Computed values

compound; case; functional; remark; result
the gas-phase protolysis Al(CH3)2Cl + CH3CH2OH → Al(CH3CH2O)(CH3)Cl + CH4; -; PW6B95-D3(BJ)//ωB97X-D3(BJ); the same calculation in ωB97M-V missed its lab check on activation energies; singlet TS enthalpy relative to isolated reactants (T = 298 K) -25.1 kJ/mol
gas-phase formation of MoO(CH3S)Cl3 and HCl from MoOCl4 and CH3SH by protonolysis; -; PW6B95-D3(BJ)//ωB97X-D3(BJ); the same calculation in ωB97M-V missed its lab check on activation energies; singlet TS enthalpy relative to isolated reactants (T = 298 K) 6.4 kJ/mol
gas-phase protolysis Ru(acac)2(CO)2 + H2O2 → Ru(acac)(OOH)(CO)2 + Hacac; Hacac: acetylacetone (enol), acac: acetylacetonate; r2SCAN-D4//ωB97X-D3(BJ); "the same calculation in ωB97M-V missed its lab check on activation energies; the saddle lies below the separated products; part of the path wasn't followed, so the barrier may be higher"; singlet TS enthalpy relative to isolated reactants (T = 298 K) 10.0 kJ/mol
vapor-phase conversion of RhF6 and TiCl4 into RhClF5 and TiCl3F by exchange of ligands; -; PBE0-D3(BJ)//ωB97X-D3(BJ); not checked against measurements; ΔH‡ for the quartet channel at T = 298 K referenced to the isolated reactants -42.6 kJ/mol
gas-phase insertion Si(CH3)3(N(CH3)2) + GeH2 → CH3GeH2Si(CH3)2N(CH3)CH3; -; ωB97M-V//ωB97X-D3(BJ); this method missed its lab check on activation energies; singlet TS enthalpy relative to isolated reactants (T = 298 K) 52.7 kJ/mol
gas-phase reaction Sn(N(CH3)2)4 + N2H4 → Sn(N(CH3)2)3(NH2NH) + HN(CH3)2; -; PBE0-D3(BJ)//ωB97X-D3(BJ); the same calculation in ωB97M-V missed its lab check on activation energies; singlet TS enthalpy relative to isolated reactants (T = 298 K) 21.4 kJ/mol
the gas-phase ligand exchange HfF4 + SiCl(CH3)3 → HfClF3 + SiF(CH3)3; -; PW6B95-D3(BJ)//ωB97X-D3(BJ); not checked against measurements; singlet TS enthalpy relative to isolated reactants (T = 298 K) 29.0 kJ/mol
homogeneous gas reaction SiH3N(CH3)2 + CF3 → SiH2N(CH3)2 + CHF3 (abstraction route); -; CCSD(T)//ωB97X-D3(BJ); the same calculation in ωB97M-V missed its lab check on activation energies; 298 K activation enthalpy for the doublet channel measured from the separated-reactant asymptote 17.0 kJ/mol